1. monolayer H-MoTe2 on a polar monolayer of α-In2Se3-type Ga2S3, 1×1 on 1×1 cells, the polar layer strained to fit, as the polar layer's dipole switches from away from H-MoTe2 to toward it: rev-vdW-DF2 with spin-orbit coupling (remark: not checked against measurements) change in the valence band offset (H-MoTe2's edge minus the polar layer's) -1.218 eV, change in the conduction band offset (H-MoTe2's edge minus the polar layer's) -1.110 eV, change in the mean electrostatic potential at H-MoTe2's atoms relative to the polar layer's 1.197 V